Within DFT-LDA, Fe₂CoB₂ (No. 127) (remark: doubtful: it relaxed to a cell whose proportions differ from the given one's by over 8%) is found to have a lowest zone-center optical phonon frequency (negative if imaginary) of 183.2 cm⁻¹.

WCuRu₃ (No. 8) was studied in PET-OMat-S (machine-learned potential), where its cell volume per atom equals 13.9 A^3/atom.

RbPbBi (P63mc) was studied in GGA-PBEsol, where its lowest zone-center optical phonon frequency (negative if imaginary) equals 23.00 cm⁻¹.

Within GGA-PBEsol, Mg₆SnSiNF (No. 216) (-2.4% [111] uniaxial strain) is found to have a cell volume per atom of 16.2 A^3/atom.

CrCdO₆I (No. 163) was studied in PET-OMat-S (machine-learned potential), where its vt (polycrystal) equals 2.923 km/s and its Debye temperature from elastic constants equals 416.8 K.

CdGaSbS (No. 160) was studied in SevenNet-l3i5+D3(BJ) (machine-learned potential) (remark: without LO-TO splitting), where its highest phonon wavenumber at q = 0 (without LO–TO splitting) equals 274 cm⁻¹.

Within M05-2X, SiSn (I-4) (+1.6% biaxial strain in the (001) plane, other dimensions held) is found to have a calculated smallest valence-to-conduction band gap at the same k-point of 2.983 eV.

Within GGA-PBEsol, KCdCO₃H (No. 187) (lattice parameters set to KCdCO₃F values) is found to have a harmonic mean of the directional hole effective masses of 1.364 m0.

Within PET-OMat-S (machine-learned potential), Sc₂GaAlN₄ (No. 99) (remark: without LO-TO splitting) is found to have a highest phonon wavenumber at q = 0 (without LO–TO splitting) of 735 cm⁻¹.

Within GGA-PBEsol, CsS₃Cl (No. 160) (remark: doubtful) is found to have a conduction-band effective mass of 4.73 m0.

NaAuS₂ (No. 12) was studied in r2SCAN meta-GGA, where its formation energy from the elements equals -0.62 eV/atom.

W₄Ni (No. 87) ((001)-plane biaxial strain: -3%, cell clamped out of plane) was studied in MEAM (force field) (remark: doubtful: it relaxed to a cell whose proportions differ from the given one's by over 8%), where its energy relative to the unstrained structure equals 60.78 meV per atom and its average of the two in-plane principal stresses (tension taken as positive) equals -23.71 GPa.